Simulation summary

tetragonal BaCaO6Zr2 [P4/mmm] by r²SCAN shifted to the HSE06 gap -> optical absorption edge at 1 μm⁻¹ (direct transitions only) 5.21 eV, theoretical absorption onset energy minus bandgap 0.43 eV, optical absorption edge at 10 μm⁻¹ (direct transitions only) 5.78 eV, linear absorption coefficient (direct transitions, 589 nm) 0.00 per μm, ideal solar cell efficiency for a 0.5 μm thick absorber with direct absorption only 0.0 %
C13H15NO4 [P-1] by r²SCAN+rVV10 shifted to the HSE06 gap -> optical absorption edge at 1 μm⁻¹ (direct transitions only) 3.90 eV, theoretical absorption onset energy minus bandgap 0.09 eV, optical absorption edge at 10 μm⁻¹ (direct transitions only) 3.95 eV, linear absorption coefficient (direct transitions, 589 nm) 0.00 per μm, ideal solar cell efficiency for a 0.5 μm thick absorber with direct absorption only 0.1 %
Rb2NaMnO4 [P21/m] by r²SCAN+U shifted to the HSE06 gap -> optical absorption edge at 1 μm⁻¹ (direct transitions only) 3.67 eV, theoretical absorption onset energy minus bandgap 0.03 eV, optical absorption edge at 10 μm⁻¹ (direct transitions only) 3.78 eV, linear absorption coefficient (direct transitions, 589 nm) 0.00 per μm, ideal solar cell efficiency for a 0.5 μm thick absorber with direct absorption only 0.6 %
monoclinic Fr2H2Po [C2/c] by r²SCAN+rVV10 shifted to the HSE06 gap -> optical absorption edge at 1 μm⁻¹ (direct transitions only) 3.07 eV, theoretical absorption onset energy minus bandgap 0.42 eV, optical absorption edge at 10 μm⁻¹ (direct transitions only) 3.17 eV, linear absorption coefficient (direct transitions, 589 nm) 0.00 per μm, ideal solar cell efficiency for a 0.5 μm thick absorber with direct absorption only 3.6 %
Bi2TiO5 [Pnma] by r²SCAN shifted to the HSE06 gap -> optical absorption edge at 1 μm⁻¹ (direct transitions only) 4.10 eV, theoretical absorption onset energy minus bandgap 0.35 eV, optical absorption edge at 10 μm⁻¹ (direct transitions only) 4.21 eV, linear absorption coefficient (direct transitions, 589 nm) 0.00 per μm, ideal solar cell efficiency for a 0.5 μm thick absorber with direct absorption only 0.0 %
orthorhombic Cl2MnOSn [Cmcm] by r²SCAN+U+rVV10 shifted to the HSE06 gap -> optical absorption edge at 1 μm⁻¹ (direct transitions only) 3.87 eV, theoretical absorption onset energy minus bandgap 0.22 eV, optical absorption edge at 10 μm⁻¹ (direct transitions only) 4.00 eV, linear absorption coefficient (direct transitions, 589 nm) 0.00 per μm, ideal solar cell efficiency for a 0.5 μm thick absorber with direct absorption only 0.1 %
GdBN2 [R-3c] by r²SCAN shifted to the HSE06 gap -> optical absorption edge at 1 μm⁻¹ (direct transitions only) 3.64 eV, theoretical absorption onset energy minus bandgap 0.23 eV, optical absorption edge at 10 μm⁻¹ (direct transitions only) 4.19 eV, linear absorption coefficient (direct transitions, 589 nm) 0.00 per μm, ideal solar cell efficiency for a 0.5 μm thick absorber with direct absorption only 0.8 %
tetragonal CdCs3H5 [I4/mcm] by r²SCAN shifted to the HSE06 gap -> optical absorption edge at 1 μm⁻¹ (direct transitions only) 3.84 eV, theoretical absorption onset energy minus bandgap 0.21 eV, optical absorption edge at 10 μm⁻¹ (direct transitions only) 4.86 eV, linear absorption coefficient (direct transitions, 589 nm) 0.00 per μm, ideal solar cell efficiency for a 0.5 μm thick absorber with direct absorption only 0.3 %